single sodium atom on the (100) face of aluminum / r2SCAN+rVV10 / distance to the nearest Al atom (at its lowest site): 3.15 Å / height above the clean surface's outermost atom (at its lowest site): 2.39 Å / magnitude of its Hirshfeld spin moment (at its lowest site): 0.00 μB
isolated F adatom on the bare RuAl(110) surface / rev-vdW-DF2 / distance to the nearest Al atom (at its lowest site): 1.96 Å / height above the clean surface's outermost atom (at its lowest site): 1.41 Å / Bader charge (at its lowest site): -0.92 e / magnitude of its Hirshfeld spin moment (at its lowest site): 0.00 μB